Simulation summary

monoclinic AuSbSe [Cm]; r²SCAN+rVV10; vibrational free energy at 50 K: 19 meV atom⁻¹; vibrational free energy at 100 K: 12 meV atom⁻¹; vibrational free energy at 200 K: -16 meV atom⁻¹; vibrational free energy at 298 K: -56 meV atom⁻¹; vibrational free energy at 600 K: -224 meV atom⁻¹; vibrational free energy at 1000 K: -506 meV atom⁻¹
orthorhombic Mg2GeS4 [Pnma]; r2SCAN meta-GGA; vibrational free energy at 50 K: 44 meV atom⁻¹; vibrational free energy at 100 K: 42 meV atom⁻¹; vibrational free energy at 200 K: 29 meV atom⁻¹; vibrational free energy at 298 K: 6 meV atom⁻¹; vibrational free energy at 600 K: -103 meV atom⁻¹; vibrational free energy at 1000 K: -307 meV atom⁻¹
tetragonal Al8Fe4Zr [I4/mmm]; r2SCAN meta-GGA; vibrational free energy at 50 K: 48 meV atom⁻¹; vibrational free energy at 100 K: 47 meV atom⁻¹; vibrational free energy at 200 K: 37 meV atom⁻¹; vibrational free energy at 298 K: 18 meV atom⁻¹; vibrational free energy at 600 K: -81 meV atom⁻¹; vibrational free energy at 1000 K: -270 meV atom⁻¹
orthorhombic BeCdS2 [Pmc21]; r2SCAN meta-GGA; vibrational free energy at 50 K: 50 meV atom⁻¹; vibrational free energy at 100 K: 47 meV atom⁻¹; vibrational free energy at 200 K: 34 meV atom⁻¹; vibrational free energy at 298 K: 12 meV atom⁻¹; vibrational free energy at 600 K: -96 meV atom⁻¹; vibrational free energy at 1000 K: -296 meV atom⁻¹
triclinic TiCrO3 [P1]; r²SCAN+U; vibrational free energy at 50 K: 74 meV atom⁻¹; vibrational free energy at 100 K: 73 meV atom⁻¹; vibrational free energy at 200 K: 68 meV atom⁻¹; vibrational free energy at 298 K: 56 meV atom⁻¹; vibrational free energy at 600 K: -15 meV atom⁻¹; vibrational free energy at 1000 K: -164 meV atom⁻¹
tetragonal BiSr4NTe [I4mm]; r²SCAN+rVV10; vibrational free energy at 50 K: 24 meV atom⁻¹; vibrational free energy at 100 K: 17 meV atom⁻¹; vibrational free energy at 200 K: -10 meV atom⁻¹; vibrational free energy at 298 K: -48 meV atom⁻¹; vibrational free energy at 600 K: -208 meV atom⁻¹; vibrational free energy at 1000 K: -480 meV atom⁻¹
cubic samarium sesquioxide [Ia-3]; r2SCAN meta-GGA; vibrational free energy at 50 K: 54 meV atom⁻¹; vibrational free energy at 100 K: 52 meV atom⁻¹; vibrational free energy at 200 K: 41 meV atom⁻¹; vibrational free energy at 298 K: 21 meV atom⁻¹; vibrational free energy at 600 K: -78 meV atom⁻¹; vibrational free energy at 1000 K: -266 meV atom⁻¹
gugiaite (BeCa2Si2O7); r2SCAN meta-GGA; vibrational free energy at 50 K: 90 meV atom⁻¹; vibrational free energy at 100 K: 89 meV atom⁻¹; vibrational free energy at 200 K: 82 meV atom⁻¹; vibrational free energy at 298 K: 70 meV atom⁻¹; vibrational free energy at 600 K: 1 meV atom⁻¹; vibrational free energy at 1000 K: -142 meV atom⁻¹
Cs2HPO4·2H2O [P21/c]; r2SCAN meta-GGA; vibrational free energy at 50 K: 155 meV atom⁻¹; vibrational free energy at 100 K: 151 meV atom⁻¹; vibrational free energy at 200 K: 139 meV atom⁻¹; vibrational free energy at 298 K: 121 meV atom⁻¹; vibrational free energy at 600 K: 38 meV atom⁻¹; vibrational free energy at 1000 K: -116 meV atom⁻¹
monoclinic Sb3O4Cl [P2/c]; r2SCAN meta-GGA; vibrational free energy at 50 K: 50 meV atom⁻¹; vibrational free energy at 100 K: 46 meV atom⁻¹; vibrational free energy at 200 K: 30 meV atom⁻¹; vibrational free energy at 298 K: 5 meV atom⁻¹; vibrational free energy at 600 K: -110 meV atom⁻¹; vibrational free energy at 1000 K: -319 meV atom⁻¹
hexagonal GaTi2N [P63/mmc]; r2SCAN meta-GGA; vibrational free energy at 50 K: 59 meV atom⁻¹; vibrational free energy at 100 K: 57 meV atom⁻¹; vibrational free energy at 200 K: 47 meV atom⁻¹; vibrational free energy at 298 K: 30 meV atom⁻¹; vibrational free energy at 600 K: -63 meV atom⁻¹; vibrational free energy at 1000 K: -241 meV atom⁻¹
G-phase Al16Ni7Sc6; r2SCAN meta-GGA; vibrational free energy at 50 K: 44 meV atom⁻¹; vibrational free energy at 100 K: 43 meV atom⁻¹; vibrational free energy at 200 K: 31 meV atom⁻¹; vibrational free energy at 298 K: 10 meV atom⁻¹; vibrational free energy at 600 K: -96 meV atom⁻¹; vibrational free energy at 1000 K: -294 meV atom⁻¹